Calculated properties

- Q³ α-cristobalite SiO2(101) surface (4.9 SiOH nm⁻²), band of the Si-O stretch of O bonded to Hf and Si (mixed with the Hf-O stretch of O bonded to Hf and Si; one mode per cell) at the reacting site after the step Hf-O-H* + AlMe3 → Hf-O-AlMe2* + CH4 (earlier: HfCl4 binds at O-H and loses Cl as HCl, then H2O replaces the grafted group's Cl with OH, releasing HCl (three times)), simulation cell of 1.6 nm²: rev-vdW-DF2 (remark: such values missed their lab check in r2SCAN+rVV10; the product may have lower forms) harmonic vibrational wavenumber ν̃ 991 cm-1